With r2SCAN+rVV10, we obtain for C12H13N3O3 [No. 2] an electron effective mass m* of 22.00 m₀.
With r2SCAN+U, we obtain for PbCu2MnCl6 [No. 148] an electron effective mass m* of 0.74 m₀.
Calculations on ReO2F3 [No. 14] with r2SCAN+rVV10 yield an electron effective mass m* of 26.00 m₀.
With DFT (r2SCAN), we obtain for Sc(TeO3)F [No. 52] an electron effective mass m* of 1.30 m₀.
Calculations on K2SnS3 [No. 2] with r2SCAN+rVV10 yield an electron effective mass m* of 0.50 m₀.
Calculations on FrBCl4 [Pmn21] with r2SCAN+rVV10 yield an electron effective mass m* of 0.46 m₀.
With r2SCAN+rVV10, we obtain for K2AuU2Se6 [No. 12] an electron effective mass m* of 2.50 m₀.
Calculations on MgNiPdF6 [No. 102] with r2SCAN+U yield an electron effective mass m* of 10.00 m₀.
With r2SCAN+U, we obtain for V4O7F5 [No. 1] an electron effective mass m* of 3.80 m₀.
Calculations on Ag2SiTeS4 [No. 1] with r2SCAN+rVV10 yield an electron effective mass m* of 0.83 m₀.
With r2SCAN+rVV10, we obtain for CsLaS2 [No. 166] an electron effective mass m* of 0.58 m₀.
With r2SCAN+rVV10, we obtain for CuInSnSe4 [No. 74] an electron effective mass m* of 0.12 m₀.
Calculations on NaTlPuCl6 [No. 163] with r2SCAN+rVV10 yield an electron effective mass m* of 28.00 m₀.
Calculations on C16H14N4O6 [No. 15] with r2SCAN+rVV10 yield an electron effective mass m* of 4.00 m₀.
Calculations on NiAl2O4 [No. 8] with r2SCAN+U yield an electron effective mass m* of 19.00 m₀.
Calculations on HgScNpO6 [No. 149] with DFT (r2SCAN) yield an electron effective mass m* of 19.00 m₀.